DFT results

We ran r²SCAN on La2MgNbO6 (P21/c) and found that its rms displacement of Nb along the a axis at 298 K is 0.059 Å, its rms vibrational amplitude of Nb in the b direction at 298 K is 0.064 Å, its root-mean-square displacement of niobium along the c axis at 298 K is 0.059 Å, its rms displacement of O along the a axis at 298 K is 0.082 Å, its rms vibrational amplitude of O in the b direction at 298 K is 0.088 Å and its root-mean-square displacement of oxygen along the c axis at 298 K is 0.083 Å.

When CrNb2S6 (C2/m) is calculated with r2SCAN+rVV10, the rms displacement of S along the a axis at 298 K is 0.101 Å, the rms vibrational amplitude of S in the b direction at 298 K is 0.084 Å and the root-mean-square displacement of sulfur along the c axis at 298 K is 0.099 Å.

We ran r²SCAN on CuHg2AlS4 (I-4) and found that its root-mean-square displacement of sulfur along the c axis at 298 K is 0.109 Å and its square root of the mean-square displacement (MSD) of S along an axis normal to c at 298 K is 0.107 Å.

We ran r2SCAN+rVV10 on Cd2Sn2As3P (C2) and found that its rms displacement of Cd along the a axis at 298 K is 0.136 Å, its rms vibrational amplitude of Cd in the b direction at 298 K is 0.131 Å, its root-mean-square displacement of cadmium along the c axis at 298 K is 0.133 Å, its rms displacement of Sn along the a axis at 298 K is 0.103 Å, its rms vibrational amplitude of Sn in the b direction at 298 K is 0.106 Å and its root-mean-square displacement of tin along the c axis at 298 K is 0.108 Å.

We ran r2SCAN+U on AgZnNi2F8 (C2/m) and found that its rms displacement of Ag along the a axis at 298 K is 0.098 Å, its rms vibrational amplitude of Ag in the b direction at 298 K is 0.084 Å, its root-mean-square displacement of silver along the c axis at 298 K is 0.077 Å, its rms displacement of Zn along the a axis at 298 K is 0.091 Å, its rms vibrational amplitude of Zn in the b direction at 298 K is 0.088 Å and its root-mean-square displacement of zinc along the c axis at 298 K is 0.082 Å.

When Co2FeO4 (Imma) is calculated with r2SCAN+U, the rms displacement of O along the a axis at 298 K is 0.067 Å, the rms vibrational amplitude of O in the b direction at 298 K is 0.070 Å and the root-mean-square displacement of oxygen along the c axis at 298 K is 0.068 Å.

We ran r²SCAN on Hg2OCl (C2/c) and found that its rms displacement of Hg along the a axis at 298 K is 0.142 Å, its rms vibrational amplitude of Hg in the b direction at 298 K is 0.110 Å, its root-mean-square displacement of mercury along the c axis at 298 K is 0.118 Å, its rms displacement of O along the a axis at 298 K is 0.111 Å, its rms vibrational amplitude of O in the b direction at 298 K is 0.109 Å and its root-mean-square displacement of oxygen along the c axis at 298 K is 0.117 Å.

We ran r²SCAN on HfZrC2 (P4/mmm) and found that its root-mean-square displacement of hafnium along the c axis at 298 K is 0.047 Å, its square root of the mean-square displacement (MSD) of Hf along an axis normal to c at 298 K is 0.048 Å, its root-mean-square displacement of zirconium along the c axis at 298 K is 0.047 Å, its square root of the mean-square displacement (MSD) of Zr along an axis normal to c at 298 K is 0.047 Å, its root-mean-square displacement of carbon along the c axis at 298 K is 0.059 Å and its square root of the mean-square displacement (MSD) of C along an axis normal to c at 298 K is 0.059 Å.